Crystal & Symmetry & Functional & Calculated band gap [eV] \\
\hline
delafossite LaCuO2 & R-3m & HSE06 & 3.91 \\
Al3Ga2Sc & P4/mmm & PBEsol & 0.00 \\
ClInSe & R3m & HSE06 & 2.46 \\
FHO2Te & P212121 & r²SCAN+D4 & 4.11 \\